First-principles data

formula & space group & functional & cell volume per atom [Å3/atom] \\
\hline
orthorhombic RuLaGe & Pnma, No. 62 & r2SCAN & 20.3 \\
Pb2InTe2I & Cmcm & r2SCAN+rVV10 & 34.6 \\
Hf3GeSe7 & P-3 & r2SCAN & 25.9 \\
Mo2Ga3 & P4/m & r2SCAN & 15.2 \\
tetragonal AlTiIr2 & I4/mmm, No. 139 & r2SCAN & 14.3 \\
monoclinic Cu2Sc6O & P21/c, No. 14 & r2SCAN+rVV10 & 18.0 \\
Sr2Pd2Sb & Immm & r2SCAN & 25.2 \\
tetragonal AuOsTa2 & P4/nmm, No. 129 & r2SCAN & 16.9 \\